DFT-r2SCAN predicts that BiCrO3 (R3c) has an E_f of -1.84 eV atom⁻¹. HSEsol predicts that AgBeP (P4/nmm) has a calculated E_g^dir of 1.90 eV, a density of 5.57 g cm⁻³ and a decomposition energy ΔE_d (compound minus competing phases) of 121 meV atom⁻¹.